Simulation summary

When a Ta substitutional on Nb (TaNb) in NbW4Mo (#38) (1 out of 6) is calculated with r²SCAN, the density of states within about 0.4 eV of the Fermi level is 0.400 states/eV per atom. We ran SevenNet-l3i5 (machine-learned potential) on a neutral vacant Te site (VTe) (site 1 of 3) in Zn2SeTe (#8) (36-atom cell, chemical potentials of the pure elements) and found that its formation energy is 2.8 eV. We ran PET-MAD-S 1.6 (machine-learned potential) on Hf2ZrTiN4 (#166) and found that its volume is 11 Å³ per atom. We ran GGA-PBEsol on Sn substituting for Pt in L12 Mn3Pt (Pm-3m) (12.5% Sn) (remark: doubtful) and found that its density of states within about 0.4 eV of the Fermi level is 0.809 states/eV per atom, its spin polarisation near the Fermi level is 15.99 %, its net spin moment of the cell is 3.147 μB and its largest spin moment on one atom is 2.619 μB. We ran GGA-PBEsol on the (11-20) surface of Co3PtNi2 (P3m1) (7.7 Å film) and found that its net magnetic moment is 1.2 μB per atom. When the (100) surface of RhPt3 (I4/mmm) (9.7 Å film) is calculated with HSE06, the calculated band gap is 0.0 eV. We ran GGA-PBEsol on the (001) surface of Fe8Al2Si (C2/m) (15.8 Å film) and found that its mean distance to the nearest neighbour is 2.355 Å, its distance between the film's outermost nuclei is 14.98 Å and its shortest distance between two atoms is 2.281 Å. When a (110)-oriented film of TaNbSi (thickness ≈ 9 Å, indexed as {112} in the underlying tetragonal cell, Zr substituted for the outermost Ta) is calculated with GGA-PBEsol, the calculated band gap is 0.0 eV. We ran r2SCAN+D3(BJ) on Si substituting for Ga in Ti2GaC MAX phase (P63/mmc) (1 in 8) and found that its density of states within about 0.4 eV of the Fermi level is 0.339 states/eV per atom. We ran rVV10 on a 2D form of Mo2S2SeTe (#12) (thickness 1 layer) and found that its mean electron effective mass is 0.59 electron masses. We ran GGA-PBEsol on Sr4CaS5 (#139) and found that its volume is 26 Å³ per atom. We ran HSE06 on the (100) facet of Ag2Al2SSe3 (#5) (thickness t = 10.8 Å) and found that its ionization potential is 6.9 eV. When the (100) facet of Sb4Se3Te3 (#71) (thickness t = 8.5 Å) is calculated with r²SCAN (remark: doubtful), the density of states within about 0.2 eV of the Fermi level is 0.347 states/eV per atom. We ran SCAN+rVV10 on a Tl substitutional on Hg (TlHg) (site 3 of 4) in CdHg2Te3 (#6) (1 out of 8) (remark: doubtful: it includes the strain energy of another functional's geometry) and found that its substitution energy is 0.5 eV. We ran GGA-PBEsol on V9ZnSi17 (#5) and found that its density of states within about 0.4 eV of the Fermi level is 0.461 states/eV per atom. We ran PBE0 on Cu substituting for Cd (site 4 of 4) in Cd6SeTe5 (R3) (1 in 12) (remark: doubtful: a missing or small moment may come from starting with too little spin, or none) and found that its calculated widest gap near the Fermi level is 1.268 eV, its net spin moment of the cell is 0.000 μB and its largest spin moment on one atom is 0.000 μB. We ran r2SCAN+rVV10 on LiCrBr4 (#10) and found that its mean electron effective mass is 1.18 electron masses. We ran r²SCAN on the (110) facet of La4AgIn (#123) (thickness t = 8.3 Å) and found that its work function is 3.1 eV. When the (100) surface of Y3GeC (Cmcm) (7.4 Å film) is calculated with r2SCAN+SOC (remark: doubtful: the cells may differ in a second way, such as a distortion that only some of them made, so their differences needn't come from the stated change), the work function is 2.7 eV. When VAu3 (#139) is calculated with GGA-PBEsol, the density of states within about 0.4 eV of the Fermi level is 0.873 states/eV per atom and the largest spin moment on one atom is 2.200 μB. We ran r²SCAN on the (101) surface of Hf5Fe4Pd (P4/mmm) (9.1 Å film) and found that its work function is 3.9 eV. We ran r²SCAN on a 2D form of PtPdTe3Se (#156) (3-layer slab) (remark: doubtful) and found that its work function is 5.4 eV. We ran SevenNet-l3i5 (machine-learned potential) on Fe3CoNi2Ge3 (#38) and found that its bulk modulus is 124 GPa. We ran r²SCAN on TaMoAs2 (#164) and found that its density of states within about 0.4 eV of the Fermi level is 0.426 states/eV per atom.